First-principles data

According to transition-state theory on rev-vdW-DF2//r²SCAN+rVV10, the reaction [C6H5N]H* + HfCl4 → [C6H5N]HfCl3* + HCl at a full inhibitor layer of aniline (bound by aniline → C6H6N* + H*; 1.7 per nm²), less one molecule per cell, on clean amorphous HfO2 (1.19 nm² cell, gas at 10 Pa) (remark: not checked against measurements; from a constrained structure, not a true saddle; one patch of a glass that a learned potential made; the reference layer relaxed to a lower form; the true top may be higher; with estimated vibrations) has a log10 of net reaction events per site per second at 150 °C, disregarding competing reactions of -7.7, a log10 of net reaction events per site per second at 250 °C, disregarding competing reactions of -3.7 and a log10 of net reaction events per site per second at 350 °C, disregarding competing reactions of -1.0.
According to transition-state theory on rev-vdW-DF2//r²SCAN+rVV10, the reaction C10H23Si* + H2 → C10H24Si + H* at a full inhibitor layer of (dimethylamino)dimethyl(octyl)silane (bound by SiMe2(nOct)(NMe2) + H* → SiC10H23* + C2H7N; 2.8 per nm²) on a-SiO2 (4.1 OH/nm²) (1.45 nm² cell, gas at 10 Pa) (remark: r2SCAN+rVV10 missed its lab check on layers' densities and losses; crowded by its periodic images; one patch of a glass that a learned potential made; the reference surface relaxed to a lower form; the slab has a lower form) has a log10 of net reaction events per site per second at 150 °C, disregarding competing reactions of -26.0, a log10 of net reaction events per site per second at 250 °C, disregarding competing reactions of -20.5, a log10 of net reaction events per site per second at 350 °C, disregarding competing reactions of -16.8 and a log10 of net reaction events per site per second at 450 °C, disregarding competing reactions of -14.2.
According to transition-state theory on HSE06-D3(BJ)//r²SCAN+rVV10, the reaction O-H* + Hf(MeCp)2Me2 → O-Hf(MeCp)2Me* + CH4 (Hf(MeCp)2Me2 = dimethylbis(methylcyclopentadienyl)hafnium) on a-MoO3 surface (4.1 OH nm⁻²) representing the native oxide of molybdenum (1.46 nm² cell, gas at 10 Pa) (remark: r2SCAN+rVV10 missed its lab check on sticking probabilities; from a constrained structure, not a true saddle; one patch of a glass that a learned potential made; with estimated vibrations) has a log10 of net reaction events per site per second at 150 °C, disregarding competing reactions of 0.2, a log10 of net reaction events per site per second at 250 °C, disregarding competing reactions of -0.2, a log10 of net reaction events per site per second at 350 °C, disregarding competing reactions of -0.4 and a log10 of net reaction events per site per second at 450 °C, disregarding competing reactions of -0.6.
At the transition-state theory on r²SCAN+rVV10 level, the reaction Ru(EtCp)(NC4H4) → C11H12NRu* + H* (by C-H scission, on the surface's metal atoms; Ru(EtCp)(NC4H4) = (ethylcyclopentadienyl)(pyrrolyl)ruthenium) at a full inhibitor layer of butanethiol (bound by BuSH → C4H9S* + ½ H2; 5.6 per nm²), less one molecule per cell, on bare (100) face of TiN (1.78 nm² cell, gas at 10 Pa) (remark: not checked against measurements; from a constrained structure, not a true saddle; the final products' energy is unknown; the reference layer relaxed to a lower form; with estimated vibrations) shows a log10 of net reaction events per site per second at 150 °C, disregarding competing reactions of -48.1, a log10 of net reaction events per site per second at 250 °C, disregarding competing reactions of -39.1 and a log10 of net reaction events per site per second at 350 °C, disregarding competing reactions of -32.9.
At the transition-state theory on optB88-vdW//r²SCAN+rVV10 level, the reaction MoCl5 → MoCl4* + Cl* at a full inhibitor layer of butanethiol (bound by BuSH → C4H9S* + ½ H2; 6.1 per nm²) on clean cobalt (0001) surface (1.47 nm² cell, gas at 10 Pa) (remark: not checked against measurements; a surface atom is drawn up, over an unknown barrier; from a constrained structure, not a true saddle; the adsorbed precursor is ionized, so this holds only at about one per cell; the final products' energy is unknown; with estimated vibrations) shows a log10 of net reaction events per site per second at 250 °C, disregarding competing reactions of -21.1, a log10 of net reaction events per site per second at 400 °C, disregarding competing reactions of -16.6 and a log10 of net reaction events per site per second at 550 °C, disregarding competing reactions of -13.7.
At the transition-state theory on rev-vdW-DF2//r²SCAN+rVV10 level, the reaction N-H* + Al(iBu)3 → N-Al(iBu)2* + isobutane (Al(iBu)3 = triisobutylaluminium) on amorphous Si3N4 film surface with NH2 and NH site densities of 4.3 and 4.3 nm⁻², respectively (2.33 nm² cell, gas at 10 Pa) (remark: this method missed its lab check on sticking probabilities; a lower path may exist; its edge-sharing tetrahedra may be unusually reactive; one patch of a glass that a learned potential made; the slab has a lower form) shows a log10 of net reaction events per site per second at 150 °C, disregarding competing reactions of -2.2, a log10 of net reaction events per site per second at 250 °C, disregarding competing reactions of 0.1, a log10 of net reaction events per site per second at 350 °C, disregarding competing reactions of -0.3 and a log10 of net reaction events per site per second at 450 °C, disregarding competing reactions of -0.9.
According to transition-state theory on r²SCAN+rVV10, the reaction [C4H9O3P]H* + Hf(NMe2)4 → [C4H9O3P]Hf(NMe2)3* + HNMe2 (Hf(NMe2)4 = tetrakis(dimethylamido)hafnium) at a full inhibitor layer of butylphosphonic acid (bound by BuPO3H2 → PC4H10O3* + H*; 2.8 per nm²) on wz-CoO(0001) with 5.7 bridging OH nm⁻², as a model of the native oxide on cobalt (1.40 nm² cell, gas at 10 Pa) (remark: not checked against measurements; a chelated product may be lower; a surface atom is drawn up, over an unknown barrier; an upper limit; with estimated vibrations) has a log10 of net reaction events per site per second at 150 °C, disregarding competing reactions of 4.1, a log10 of net reaction events per site per second at 250 °C, disregarding competing reactions of 4.1 and a log10 of net reaction events per site per second at 350 °C, disregarding competing reactions of 4.0.
At the transition-state theory on HSE06-D3(BJ)//r²SCAN+rVV10 level, the reaction O-H* + Hf(MeCp)2Me(OMe) → O-Hf(MeCp)2(OMe)* + CH4 (Hf(MeCp)2Me(OMe) = methoxo(methyl)bis(methylcyclopentadienyl)hafnium) on a-Si2N2O surface with 1.7 NH2 nm⁻², 3.4 OH nm⁻² and 3.4 NH nm⁻² (1.18 nm² cell, gas at 10 Pa) (remark: r2SCAN+rVV10 missed its lab check on sticking probabilities; its edge-sharing tetrahedra may be unusually reactive; one patch of a glass that a learned potential made; the slab has a lower form; with estimated vibrations) shows a log10 of net reaction events per site per second at 150 °C, disregarding competing reactions of -1.1, a log10 of net reaction events per site per second at 250 °C, disregarding competing reactions of -1.7, a log10 of net reaction events per site per second at 350 °C, disregarding competing reactions of -2.1 and a log10 of net reaction events per site per second at 450 °C, disregarding competing reactions of -2.4.